Dy2Rh3Sn5 (Cmc21) | r²SCAN | volume per atom 20.9 Å3/atom
Mn2O3 (C2/c) | r²SCAN+U | CBM effective mass 2.20 m_0
TlBr2Cl (Pnna) | r²SCAN | non-SOC r2SCAN band gap 1.54 eV
BaLa2Se4 (Pnma) | r²SCAN+rVV10 | distance to the convex hull 6 meV/atom | atomization energy per atom 5.45 eV atom⁻¹ | volumetric mass density 5.61 g cm⁻³
SrMn2S4 (Fdd2) | r²SCAN | density-of-states mass of conduction electrons 0.61 m_0 | conduction band effective density of states Nc at 300 K 1.2e+19 cm⁻³ | energy separation to the next conduction band of the same spin 0.32 eV | hole effective mass mh* 1.5 m_0 | m*_DOS,h 1.7 m_0 | VB effective density of states at 300 K 5.5e+19 cm⁻³
Na6CuF8 (I4/mmm) | r²SCAN | minimum Cu–F interatomic distance 1.94 angstrom | minimum Na–F interatomic distance 2.28 angstrom
Au3In2Sn (Immm) | r²SCAN | ΔHf -0.18 eV atom⁻¹
CuAl (P4/nmm) | r²SCAN (remark: elastically unstable) | single-crystal elastic constant C11 123 GPa | single-crystal elastic constant C12 134 GPa | single-crystal elastic constant C13 95.3 GPa | single-crystal elastic constant C33 242 GPa | single-crystal elastic constant C44 99.5 GPa | single-crystal elastic constant C66 78.6 GPa